r2SCAN predicts that Mn-doped SiGe (F-43m, 3.7×10²⁰ cm⁻³, 1.56% of Ge sites substituted) (ordered alloy, periodic array of neutral dopants, at the undoped r2SCAN lattice, site symmetry -43m) (remark: not checked against measurements) has a mean nearest-neighbor distance of Mn of 2.411 Å, a displacement of Mn from the lattice site of 0.00 Å, a magnetic moment per dopant of 3.01 μB and a mean nearest-neighbor distance of the replaced atom in the undoped host of 2.402 Å.